| Crystal | Case | Theory | Remark | Core-level C 1s binding-energy shift (relative to C bonded to 3 H and Si in gaseous SiMe3(OMe)) [eV] |
|---|---|---|---|---|
| p(2×2) asymmetric-dimer reconstruction of clean Si(100) | C atom (in C3H9OSi; bonded to 3 H and Si; one of 3 alike) of reacted SiMe3(OMe) (split into C3H9OSi (on Si) and CH3 (on Si)), areal coverage of 0.85 per square nanometer | PBEsol ΔSCF on r2SCAN+rVV10 geometries | not checked against measurements; other products may be lower | -0.77 |